DFT results

| crystal | space group | theory | calculated smallest direct gap [eV] |
|---|---|---|---|
| ScBiAl2O6 | I-42m | GLLB-SC | 4.955 |